DFT results

Q: What does vdW-DF3-opt2 give for the (10-10) surface of Sc6FeSe2 [P-62m] (19.0 Å film) (remark: doubtful: it includes the strain energy of another functional's geometry)?
A: The surface energy is 0.87 J/m².

Q: What does SevenNet-l3i5 (machine-learned potential) give for In substituting for Ca in CaAg2Se2 [P-3m1] (1 in 6)?
A: The substitution energy is 3.30 eV.